| compound | space group | functional | result |
|---|---|---|---|
| Sm2OS2 | P2_1/c, No. 14 | r2SCAN | electron mass (along b) 1.2 m_e; electron mass (at 4° from c) 1.9 m_e; electron mass (at 4° from the normal to the bc plane) 15 m_e |
| Zr2Al4C5 | R-3m, No. 166 | r2SCAN | interband ε2 (0.5 eV) 9.9; interband ε2 (0.75 eV) 5.0; interband ε2 (1 eV) 6.8; interband ε2 (1.25 eV) 9.6; interband ε2 (1.5 eV) 9.6; interband ε2 (2 eV) 14 |